formula  symmetry  system  functional  volume [Å³ per atom]
LiRbTeCl6  P312  -  WC  31
ZnAlGaSe2STe  P1  -  HISS  25
InNi4Zr  F-43m  -  MS-B86bl  13
Sn3InO  Pm-3m  +2% biaxial strain in the (001) plane  SevenNet-l3i5 (machine-learned potential)  24